DFT results

We ran transition-state theory on RPBE//r2SCAN+rVV10 on the etch step (*O)2Si(OH)2 + HF(g) + NH3(g) → (*O)SiF(OH)2 + *OH + NH3(g) (HF breaking the Si-O back bond, with NH3 as the proton's relay) on α-quartz SiO2(0001) with 9.7 geminal silanols per nm² (1.44 nm² cell) (remark: r2SCAN+rVV10 missed its lab check on barriers; a lower path may exist; the products lie above the transition state) and found that its log10(k/s⁻¹) from the adsorbed state at 25 °C is -24.5, its log10(k/s⁻¹) from the adsorbed state at 250 °C is -9.1 and its log10(k/s⁻¹) from the adsorbed state at 600 °C is -0.9.

When the reaction SiCl3* + H* → SiCl2* + HCl(g) (elimination from an adsorbed fragment; the group's Cl leaves with the other site's H, and its Si atom bonds to that site) at the two atoms of one dimer (Si-SiCl3 and Si-H) on otherwise H-covered Si(001)-2×1 (2.36 nm² cell) is calculated with transition-state theory on RPBE//r2SCAN+rVV10 (remark: not checked against measurements), the decadic logarithm of the kinetic constant for passing over the barrier, k in s⁻¹, at 400 °C is -6.1, the decadic logarithm of the kinetic constant for passing over the barrier, k in s⁻¹, at 600 °C is -1.6, the decadic logarithm of the kinetic constant for passing over the barrier, k in s⁻¹, at 800 °C is 1.3 and the decadic logarithm of the kinetic constant for passing over the barrier, k in s⁻¹, at 1000 °C is 3.2.

We ran transition-state theory on r2SCAN+rVV10 on the reaction CH3* + H* → CH4(g) (recombinative desorption) at two neighbouring rebonded atoms at a step's foot (Ge-CH3 and Ge-H) on H-covered Si(001)-(2×1) with rebonded SB step edges, apart from the reacting sites (4.73 nm² surface cell) (remark: this method missed its lab check on barriers; a state with two lone dangling bonds may have a lower, spin-polarized form) and found that its decadic logarithm of the kinetic constant for passing over the barrier, k in s⁻¹, at 400 °C is -4.8, its decadic logarithm of the kinetic constant for passing over the barrier, k in s⁻¹, at 600 °C is -0.7, its decadic logarithm of the kinetic constant for passing over the barrier, k in s⁻¹, at 800 °C is 1.9 and its decadic logarithm of the kinetic constant for passing over the barrier, k in s⁻¹, at 1000 °C is 3.7.